{"formula": "UCe3Rb4Te8", "sg": "R-3m", "xc": "r2SCAN+rVV10", "magnetisation μ_0M [T]": 0.11}